In5P3AsSb (Cm), +1.5% isotropic strain within the (001) plane by r2SCAN → lattice constant a 14.44 Å, lattice constant b 4.360 Å, lattice constant c 10.51 Å, density 5.042 g/cm³, mean distance to the nearest neighbour 2.608 Å, shortest distance from In to its first shell of neighbours 2.568 Å